Within DFT (LDA), tetragonal ordered ZnS0.8Te0.2 (space group I-4m2) is found to have a cell parameter a of 3.865 angstrom, a c of 27.03 angstrom, a crystal density of 4.793 g/cm^3, an average nearest-neighbor distance ⟨d_NN⟩ of 2.339 angstrom and a smallest interatomic separation of 2.315 angstrom.
trigonal Te (space group P3121) was studied in DFT-PBEsol, where its cell parameter a equals 4.323 angstrom, its c equals 5.949 angstrom, its crystal density equals 6.602 g/cm^3, its average nearest-neighbor distance ⟨d_NN⟩ equals 2.905 angstrom and its smallest interatomic separation equals 2.905 angstrom. Experiment gives it a = 4.45, c = 5.92 Å (hexagonal) and a density of 6.25 g/cm³ (hexagonal-rhombohedral).
Within DFT-PBEsol, Bi_{Pb} in hexagonal PbS2Ta (space group P63/mmc) (sublattice concentration 1/8) is found to have a cell parameter a of 3.325 angstrom, a c of 17.77 angstrom, an average distance from the impurity site to the 2 nearest atoms of 2.877 angstrom and a volumetric strain based on volume per atom of -0.166 %.
Within DFT-PBEsol, Zn substituting for Ga in Fe6Ga2C (space group P4/mmm) (25% Zn) is found to have a cell parameter a of 3.743 angstrom, a c of 6.965 angstrom, an average distance from the impurity site to the 12 nearest atoms of 2.594 angstrom and a volumetric strain based on volume per atom of 0.049 %.
Within DFT-PBE, monoclinic AlAs3Ga2 (space group Pm) is found to have a cell parameter a of 7.048 angstrom, a b lattice parameter of 4.074 angstrom and a c of 9.968 angstrom.
monoclinic ordered Ge0.5Si0.5O2 (space group C2) was studied in DFT-PBEsol, where its cell parameter a equals 8.925 angstrom, its b lattice parameter equals 5.055 angstrom, its c equals 8.427 angstrom, its crystal density equals 2.878 g/cm^3, its angle β between the conventional lattice vectors a and c equals 90.89 deg and its mean Si–neighbor distance (4 nearest neighbors) equals 1.622 angstrom.
Within PBE+D3(BJ), 1T-hafnium(IV) selenide (space group P-3m1) is found to have a cell parameter a of 3.722 angstrom and a c of 6.128 angstrom. Experiment gives it a = 3.745, c = 6.16 Å (hexagonal).
Within PBE+D3(BJ), Sb_{S} (site 5 of 5) in triclinic ordered SnS1.25Se0.75 (space group P1) (sublattice concentration 1/10) is found to have a cell parameter a of 3.752 angstrom, a b lattice parameter of 6.447 angstrom, a c of 12.44 angstrom, an average distance from the impurity site to the 3 nearest atoms of 2.987 angstrom and a volumetric strain based on volume per atom of 0.601 %.
Within DFT-r2SCAN, In_{Ge} in orthorhombic ordered Ge0.125Si0.875 (space group Amm2) (sublattice concentration 1/4) is found to have a cell parameter a of 3.858 angstrom, a b lattice parameter of 7.782 angstrom, a c of 11.03 angstrom, an average distance from the impurity site to the 4 nearest atoms of 2.543 angstrom and a volumetric strain based on volume per atom of 1.470 %.
monoclinic caustic soda was studied in DFT-PBE, where its cell parameter a equals 3.449 angstrom, its b lattice parameter equals 3.433 angstrom and its c equals 6.000 angstrom.
Pb substituting for Al (next to 1 As and 3 P) in Al4P3As (space group Amm2) (1 in 16) was studied in DFT-PBE, where its cell parameter a equals 3.970 angstrom, its b lattice parameter equals 7.920 angstrom, its c equals 11.22 angstrom, its average distance from the impurity site to the 4 nearest atoms equals 2.714 angstrom and its volumetric strain based on volume per atom equals 2.597 %.
Within DFT-PBE, 2H-CuGaO2 (space group P63/mmc) is found to have a cell parameter a of 3.014 angstrom, a c of 11.55 angstrom, a crystal density of 6.039 g/cm^3, an average nearest-neighbor distance ⟨d_NN⟩ of 1.906 angstrom and a smallest interatomic separation of 1.869 angstrom. As measured, CuGaO2 (R-3m) has a density of 6.034 g/cm³ (X-ray).